amorphous InGaZnO4 with 6.9 OH per nm², reaction O-ZrCl3* + H2O → O-ZrCl2(OH)* + HCl (co-reactant's ligand exchange; following O-H* + ZrCl4 → O-ZrCl3* + HCl; the grafted Zr is bonded to one O and one OH of the surface), 1.16 nm² cell; RPBE//r2SCAN+rVV10 (remark: not checked against measurements; one patch of a glass that a learned potential made; other bonds change too; the reference surface relaxed to a lower form); net reaction energy including product desorption, from separated reactants to separated products 0.29 eV; reaction energy from separated reactants to adsorbed products, before desorption 0.20 eV; energy of desorption of the gaseous product 0.09 eV
gaseous Ni(C2Me2)(CO)3⁺, doublet, cation of: (2-butyne)tricarbonylnickel; ωB97X-D3(BJ); smallest nickel–carbon internuclear separation (central atom to ligand) 1.966 angstrom; maximum centre-to-ligand Ni–C distance 2.100 angstrom; smallest ∠(C–Ni–C) 99 °; largest ∠C–Ni–C 111 °; smallest C-Ni-C2Me2 angle 110 degrees; largest C-Ni-C2Me2 angle 117 degrees
B2 RhZn; r2SCAN with spin–orbit coupling (remark: not checked against measurements); (ħω_p)² 52.0 eV²
Si dangling bond (backed by two Si and one Ge) with added F near the interface of HfO2/SiO2 on Si0.75Ge0.25(001) strained to Si, 0.5 Å into the Si0.75Ge0.25 from interface 1, the upper (001) face of Si0.75Ge0.25 against SiO2; DFT (r2SCAN) (remark: one site in one model; the site was built around H, so may be tight; a lower structure may be missing; not checked against measurements); energy change upon passivation, with atoms supplied by or released as F2 molecules and the Fermi energy at the center of the Si0.75Ge0.25 bandgap (negative when exothermic) -4.95 eV; passivation reaction energy (negative if exothermic) from HF, releasing 1/2 H2 (Fermi level at mid-gap of Si0.75Ge0.25) -2.13 eV
gaseous SnH2(NH2)⁻, anion of: amidodihydridotin; ωB97M-V//ωB97X-D3(BJ); spin multiplicity of the lowest electronic state 1
water-solvated [Ir(NH3)5(H2O)]⁴⁺ cation, octahedral, doublet; ωB97M-V/SMD//B3LYP-D4 with no outer waters; lowest Wiberg bond order from Ir to ammonia 0.47; highest Wiberg bond order from Ir to ammonia 0.57; Wiberg bond index for Ir–O(aqua) 0.51
V_O with 2 added F near the a-HfO2/a-In2O3 interface, 2.0 Å into the amorphous HfO2 from interface 1; HISS (remark: one site in one model; a lower structure may be missing; not checked against measurements); passivation reaction energy at the midgap Fermi level of amorphous In2O3, chemical potential set by F2 molecules (negative if exothermic) -5.25 eV; passivation energy, 2 HF in and H2 out, exothermic < 0, Fermi level at amorphous In2O3 mid-gap 0.83 eV
bare Co(0001), reaction [C4H7O]* + Ru(EtCp)2 → EtCp* + [C4H7O]Ru(EtCp)* (Ru(EtCp)2 = bis(ethylcyclopentadienyl)ruthenium) at a full inhibitor layer of butanal (bound by butanal → C4H7O* + ½ H2; 6.1 per nm²), 1.47 nm² cell, gas at 10 Pa; transition-state theory on r2SCAN+rVV10 (remark: not checked against measurements; a structure isn't fully relaxed; a surface atom is drawn up, over an unknown barrier; from a constrained structure, not a true saddle; the final products' energy is unknown; with estimated vibrations); log10 of the net rate per site in s⁻¹ at 150 °C, ignoring competing reactions -97.4; log10 of the net rate per site in s⁻¹ at 250 °C, ignoring competing reactions -79.0; log10 of the net rate per site in s⁻¹ at 350 °C, ignoring competing reactions -66.5